r2SCAN meta-GGA gives Ga3Zn4PdSr2 [P-4m2, #115] an absorptive part of the interband relative permittivity at 3 eV of 8.7 and an absorptive part of the interband relative permittivity at 5 eV of 5.3. r2SCAN meta-GGA predicts that PtScSi2 [Pnma, #62] has an absorptive part of the interband relative permittivity at 0.5 eV of 42, an absorptive part of the interband relative permittivity at 0.75 eV of 26, an absorptive part of the interband relative permittivity at 1 eV of 21, an absorptive part of the interband relative permittivity at 1.25 eV of 19, an absorptive part of the interband relative permittivity at 1.5 eV of 17 and an absorptive part of the interband relative permittivity at 2 eV of 17. r2SCAN meta-GGA predicts that AuTa4C2S [P-6m2, #187] has an absorptive part of the interband relative permittivity at 3 eV of 12 and an absorptive part of the interband relative permittivity at 5 eV of 11. r2SCAN meta-GGA gives Heusler InAg2Y an absorptive part of the interband relative permittivity at 0.5 eV of 16, an absorptive part of the interband relative permittivity at 0.75 eV of 12, an absorptive part of the interband relative permittivity at 1 eV of 22, an absorptive part of the interband relative permittivity at 1.25 eV of 23, an absorptive part of the interband relative permittivity at 1.5 eV of 20 and an absorptive part of the interband relative permittivity at 2 eV of 24. r2SCAN meta-GGA predicts that YCu4In [F-43m] has an absorptive part of the interband relative permittivity at 3 eV of 12 and an absorptive part of the interband relative permittivity at 5 eV of 7.7. r2SCAN meta-GGA predicts that Ga6Al7 [C2/m] has an absorptive part of the interband relative permittivity at 3 eV of 6.4 and an absorptive part of the interband relative permittivity at 5 eV of 1.4. r2SCAN meta-GGA gives Al2Pd3Li3 [R3m, #160] an absorptive part of the interband relative permittivity at 3 eV of 5.0 and an absorptive part of the interband relative permittivity at 5 eV of 4.9. r²SCAN+rVV10 gives sylvanite (AuAgTe4) an absorptive part of the interband relative permittivity at 3 eV of 9.7 and an absorptive part of the interband relative permittivity at 5 eV of 6.8. r2SCAN meta-GGA gives ZnAu3Cu2 [Cmmm, #65] an absorptive part of the interband relative permittivity at 3 eV of 7.1 and an absorptive part of the interband relative permittivity at 5 eV of 4.6. r2SCAN meta-GGA predicts that Pt5Co4 [I4/mmm, #139] has an absorptive part of the interband relative permittivity at 3 eV of 12 and an absorptive part of the interband relative permittivity at 5 eV of 5.7. r2SCAN meta-GGA gives Sr2PtCuIn4 [Amm2] an absorptive part of the interband relative permittivity at 3 eV of 12 and an absorptive part of the interband relative permittivity at 5 eV of 4.2. r2SCAN meta-GGA gives Pt9TaHf2 [P4/mmm, #123] an absorptive part of the interband relative permittivity at 0.5 eV of 21, an absorptive part of the interband relative permittivity at 0.75 eV of 10, an absorptive part of the interband relative permittivity at 1 eV of 8.6, an absorptive part of the interband relative permittivity at 1.25 eV of 15, an absorptive part of the interband relative permittivity at 1.5 eV of 26 and an absorptive part of the interband relative permittivity at 2 eV of 29.